[Stillinger-Weber (force field)] Hg₅S₃Se₂ (I4̄m2, No. 119): C44 = 26.30 GPa, Voigt-Reuss-Hill Poisson ratio ν_VRH = 0.341, speed of sound (longitudinal, polycrystalline) = 3.367 km/s, shear sound speed (polycrystalline) = 1.655 km/s, elastic Debye temperature θ_D = 186.1 K